First-principles data

formula; space group; system; method; distance from H to Si (the nearest Si among the neighbors of H and of its starting site) [Å]; distance from H to Si (the 2nd to 4th nearest Si among the neighbors of H and of its starting site) [Å]; distance from H to Si (the 5th to 7th nearest Si among the neighbors of H and of its starting site) [Å]
diamond cubic elemental silicon; Fd-3m; H at a substitutional site, +1 charge state, H relaxes to an interstitial-like position next to the vacated site; r²SCAN; 1.48; 2.88; 3.11